Computed values

transition-state theory on optB88-vdW//r2SCAN+rVV10 run on dried amorphous SiO2, with strained, exposed Si and 1.4 free OH per nm², reaction [C6H5N]H* + HfCl4 → [C6H5N]HfCl3* + HCl at a full inhibitor layer of aniline (bound by aniline → C6H6N* + H*; 1.4 per nm²), less one molecule per cell,, 1.45 nm² cell, gas at 10 Pa (remark: not checked against measurements; an unconfirmed saddle; one patch of a glass that a learned potential made; the slab has a lower form; with estimated vibrations) finished: base-10 logarithm of the unimolecular rate constant from the adsorbed state in s⁻¹ at 250 °C = -3.7
transition-state theory on optB88-vdW//r2SCAN+rVV10 run on a-MoO₃ surface (4.1 OH nm⁻²) representing the native oxide of molybdenum, reaction MoCl5 → MoCl4* + Cl*, lateral cell area 1.46 nm², under 10 Pa of gas (remark: r2SCAN+rVV10 missed its lab check on sticking probabilities; an upper limit; from a constrained structure, not a true saddle; one patch of a glass that a learned potential made; with estimated vibrations) finished: base-10 logarithm of the unimolecular rate constant from the adsorbed state in s⁻¹ at 250 °C = 9.2
transition-state theory on optB88-vdW//r2SCAN+rVV10 run on bare Ru(0001), reaction [C6H15O3Si]* + Ru(PhEt)(Et-chd) → [C6H15O3Si]Ru(PhEt)* + Et-chd (Ru(PhEt)(Et-chd) = (1-ethyl-1,4-cyclohexadiene)(ethylbenzene)ruthenium) at a full inhibitor layer of trimethoxy(propyl)silane (bound by Si(nPr)(OMe)3 → SiC6H15O3* + ½ H2; 1.9 per nm²), less one molecule per cell,, 1.57 nm² cell, gas at 10 Pa (remark: not checked against measurements; from a constrained structure, not a true saddle; the constraint may raise the top; with estimated vibrations) finished: base-10 logarithm of the unimolecular rate constant from the adsorbed state in s⁻¹ at 250 °C = -19.8
transition-state theory on HSE06-D3(BJ)//r2SCAN+rVV10 run on a-Si₃N₄ with 4.3 NH₂/nm² and 4.3 NH/nm², reaction RuO4 → RuO4* (in which the surface's Si-N bond parts) at a full inhibitor layer of trichloro(propyl)silane (bound by Si(nPr)Cl3 + H* → SiC3H7Cl2* + HCl; 2.6 per nm²), less one molecule per cell,, lateral cell area 1.16 nm², under 10 Pa of gas (remark: not checked against measurements; a structure isn't fully relaxed; from a constrained structure, not a true saddle; its edge-sharing tetrahedra may be unusually reactive; its electronic state is in doubt; one patch of a glass that a learned potential made; the slab has a lower form; with estimated vibrations) finished: base-10 logarithm of the unimolecular rate constant from the adsorbed state in s⁻¹ at 250 °C = -23.8
transition-state theory on optB88-vdW//r2SCAN+rVV10 run on a-Al₂O₃ (7.2 OH/nm²), reaction [C3H7O]* + MoO2Cl2 → Cl* + [C3H7O]MoO2Cl at a full inhibitor layer of isopropanol (bound by iPrOH + OH* → C3H7O* + H2O; 3.6 per nm²), lateral cell area 1.11 nm², under 10 Pa of gas (remark: not checked against measurements; from a constrained structure, not a true saddle; one patch of a glass that a learned potential made; the constraint may raise the top; the slab has a lower form; the true top may be higher; with estimated vibrations) finished: base-10 logarithm of the unimolecular rate constant from the adsorbed state in s⁻¹ at 400 °C = 8.2
transition-state theory on optB88-vdW//r2SCAN+rVV10 run on a-TiO₂ (4.1 OH/nm²), reaction O-H* + Ru(cymene)(chd) → O-Ru(chd)(cymene·H)* (Ru(cymene)(chd) = (1,3-cyclohexadiene)(p-cymene)ruthenium), lateral cell area 1.46 nm², under 10 Pa of gas (remark: r2SCAN+rVV10 missed its lab check on sticking probabilities; a lower path may exist; one patch of a glass that a learned potential made; with estimated vibrations) finished: base-10 logarithm of the unimolecular rate constant from the adsorbed state in s⁻¹ at 250 °C = -1.8
transition-state theory on rev-vdW-DF2//r2SCAN+rVV10 run on TiN (100), bare, reaction BuCCH → C6H9* + H* (by C-H scission, with the H going to the surface's N; BuCCH = 1-hexyne), lateral cell area 1.16 nm², under 10 Pa of gas (remark: this method missed its lab check on sticking probabilities; with estimated vibrations) finished: base-10 logarithm of the unimolecular rate constant from the adsorbed state in s⁻¹ at 250 °C = 4.6
transition-state theory on optB88-vdW//r2SCAN+rVV10 run on clean (110) facet of W, reaction Ru(EtCp)(NC4H4) → Ru(EtCp)* + NC4H4* (Ru(EtCp)(NC4H4) = (ethylcyclopentadienyl)(pyrrolyl)ruthenium), lateral cell area 1.13 nm², under 10 Pa of gas (remark: r2SCAN+rVV10 missed its lab check on sticking probabilities; a higher saddle may lie on the way; crowded by its periodic images; the adsorbed molecule has a nearly broken bond) finished: base-10 logarithm of the unimolecular rate constant from the adsorbed state in s⁻¹ at 250 °C = 2.8
transition-state theory on optB88-vdW//r2SCAN+rVV10 run on amorphous HfO2 with 6.7 OH per nm², reaction [CH3S]* + Hf(NMe2)4 → NMe2* + [CH3S]Hf(NMe2)3 (Hf(NMe2)4 = tetrakis(dimethylamido)hafnium) at a full inhibitor layer of methanethiol (bound by MeSH + OH* → CH3S* + H2O; 3.3 per nm²), 1.19 nm² cell, gas at 10 Pa (remark: not checked against measurements; from a constrained structure, not a true saddle; one patch of a glass that a learned potential made; the products lie above the transition state; with estimated vibrations) finished: base-10 logarithm of the unimolecular rate constant from the adsorbed state in s⁻¹ at 250 °C = 5.8
transition-state theory on HSE06-D3(BJ)//r2SCAN+rVV10 run on native oxide of tungsten, modeled as amorphous WO₃ with 4.1 OH per nm², reaction Hf(OtBu)4 → Hf(OtBu)3* + OtBu* (Hf(OtBu)4 = tetrakis(tert-butoxo)hafnium), lateral cell area 1.46 nm², under 10 Pa of gas (remark: r2SCAN+rVV10 missed its lab check on sticking probabilities; a higher saddle may lie on the way; one patch of a glass that a learned potential made; with estimated vibrations) finished: base-10 logarithm of the unimolecular rate constant from the adsorbed state in s⁻¹ at 250 °C = 11.1
transition-state theory on optB88-vdW//r2SCAN+rVV10 run on clean (110) facet of Mo, reaction MoO2Cl2 → MoO2Cl2* (between the inhibitors) at a full inhibitor layer of ethanol (bound by EtOH → C2H5O* + ½ H2; 5.9 per nm²), lateral cell area 1.54 nm², under 10 Pa of gas (remark: not checked against measurements; from a constrained structure, not a true saddle; the adsorbed precursor is ionized, so this holds only at about one per cell; the inhibitors move aside, over an unknown barrier; the top may be a constrained point on the way into the layer; with estimated vibrations) finished: base-10 logarithm of the unimolecular rate constant from the adsorbed state in s⁻¹ at 400 °C = 9.0
transition-state theory on optB88-vdW//r2SCAN+rVV10 run on clean (111) facet of Cu, reaction [C2H5O]* + Hf(NEtMe)4 → NEtMe* + [C2H5O]Hf(NEtMe)3 (Hf(NEtMe)4 = tetrakis(ethylmethylamido)hafnium) at a full inhibitor layer of ethanol (bound by EtOH → C2H5O* + ½ H2; 4.7 per nm²), less one molecule per cell,, lateral cell area 1.48 nm², under 10 Pa of gas (remark: not checked against measurements; with estimated vibrations) finished: base-10 logarithm of the unimolecular rate constant from the adsorbed state in s⁻¹ at 250 °C = 1.6
transition-state theory on optB88-vdW//r2SCAN+rVV10 run on monoclinic ZrO₂(-111), hydroxylated (4.5 bridging OH per nm²), reaction Ru(chd)(CO)3 → RuC9H8O3* (in which its C bonds to the surface's O; Ru(chd)(CO)3 = tricarbonyl(1,3-cyclohexadiene)ruthenium), lateral cell area 1.33 nm², under 10 Pa of gas (remark: r2SCAN+rVV10 missed its lab check on sticking probabilities; with estimated vibrations) finished: base-10 logarithm of the unimolecular rate constant from the adsorbed state in s⁻¹ at 250 °C = 2.6